Calculations on a neutral Ag vacancy (site 3 of 3) in MgSc4Ag5 (P4/mmm) (40-atom cell) with DFT (PBEsol) yield a mean density of states in a window of roughly ±0.4 eV centred on E$_{F}$ of 0.905 states/eV per atom.